With DFT-PBEsol, we obtain for CeFeGe2 (Cmcm) a volume of 17.7 Å³/atom. Calculations on monoclinic lanthanum yttrium aluminum oxide LaY$_4$AlO$_9$ (Cm) with DFT (r2SCAN) yield an energy of formation of -3.74 eV/atom.